{"compound": "V3GeN", "space_group": "Cmcm", "system": "(110) surface plane, 8.6 Å slab", "method": "PET-OMAD-S (machine-learned potential)", "surface energy [J/m2]": 2.34}
{"compound": "Ca2Au2Pb", "space_group": "P4/mbm", "system": "(100) surface plane, 7.8 Å slab", "method": "DFT (LDA)", "mean distance to the nearest neighbour [Å]": 2.902, "distance between the film's outermost nuclei [Å]": 6.202, "shortest distance between two atoms [Å]": 2.826}
{"compound": "PtPdSi2", "space_group": "Pmn2_1", "system": "(100) surface plane, 7.1 Å slab", "method": "DFT-r2SCAN", "work function [eV]": 4.85}
{"compound": "AuTl2", "space_group": "I4/mcm", "system": "(101) surface, 4.4 Å film", "method": "DFT-r2SCAN", "work function [eV]": 3.70}
{"compound": "ringwoodite (dimagnesium silicate)", "method": "DFT-PBE", "theoretical widest gap near the Fermi level [eV]": 4.783, "theoretical gap between filled and empty levels [eV]": 4.783, "lab value": "Mg2SiO4 (forsterite, Pnma): band gap = 8.7 eV (300 K, normal-incidence specular reflectance)"}
{"compound": "In3GaTeSe3", "space_group": "P3m1", "method": "r²SCAN+D3(BJ)", "lattice constant a [Å]": 4.026, "lattice constant c [Å]": 17.09}
{"compound": "Ga2NAs", "space_group": "P3m1", "system": "(11-20) surface plane, 3.6 Å slab", "method": "DFT-PBEsol", "electron affinity [eV]": 3.28}
{"compound": "ZrTiP2Cl2", "system": "Bi incorporated on the Ti sublattice in a sheet, substitution level 1/6", "method": "HSEsol", "theoretical gap between filled and empty levels [eV]": 0.672, "net spin moment of the cell [μB]": 1, "largest spin moment on one atom [μB]": 0.191}